Calculated properties

According to PBE+D3(BJ), a two-dimensional structure of SnSSe (space group P2/m) (2 layers) has a cleavage energy of 0.35 J/m2.
At the MACE-MPA-0+D3(BJ) (machine-learned potential) level, a two-dimensional structure of CrBr2 (space group C2/m) (2 layers) (remark: not the ground state) shows a cleavage energy of 0.31 J/m2.
According to PET-OMat-S+D3(BJ) (machine-learned potential), a sheet of γ-GaSe (space group R3m) (3 layers) has a cleavage energy of 0.32 J/m2.
According to PBE+D3(BJ), a two-dimensional structure of SnO (space group Pmn2_1) (2 layers) has a cleavage energy of 0.41 J/m2.
At the rev-vdW-DF2 level, a sheet of TlI (space group Cmcm) (2 layers) shows a cleavage energy of 0.33 J/m2.
At the PET-MAD-S 1.6+D3(BJ) (machine-learned potential) level, a two-dimensional structure of 3R-WS2 (2 layers) shows a cleavage energy of 0.53 J/m2.
According to optB88-vdW, a two-dimensional structure of rhombohedral MoS2 (2 layers) has a cleavage energy of 0.47 J/m2.
At the MACE-MPA-0+D3(BJ) (machine-learned potential) level, a two-dimensional structure of Mo2SeS3 (space group Cm) (2 layers) shows a cleavage energy of 0.57 J/m2.